## In3AlAs2Sb2 [#156], external pressure of 4 GPa
PBEsol results
remark: without LO-TO splitting
highest Γ-point phonon frequency: 348 cm⁻¹

## Sc4La3BiO12 [#1], (001) biaxial strain, ε = +1%
r2SCAN results
static dielectric constant ε_0: 48

## PdO2 [#186]
PET-OMat-S+D3(BJ) (machine-learned potential) results
atomic volume: 12 A^3/atom

## Ti4BN3 [#221]
SCAN results
average DOS within approximately ±0.2 eV of the Fermi level: 0.342 states/eV per atom